Calculated properties

When the (010) surface of Bi3SbS2Te4 (space group Cm) (6.3 Å film) is calculated with LDA, the ionisation energy is 5.12 eV.